First-principles data

ReMo$_2$S$_5$Se in P3m1 / PBE+D3(BJ) / lattice parameter a 3.190 Å / lattice constant c 17.95 Å / crystal density 6.483 g/cm3 / average nearest-neighbor distance ⟨d$_{NN}$⟩ 2.412 Å
ZnHgS$_2$ in R3m, (0001) biaxial strain, ε = +3% / PBE / lattice parameter a 4.149 Å / lattice constant c 19.58 Å / crystal density 5.633 g/cm3 / average nearest-neighbor distance ⟨d$_{NN}$⟩ 2.437 Å / shortest Zn nearest-neighbour distance 2.345 Å / distance from zinc to the furthest atom in its first coordination sphere 2.481 Å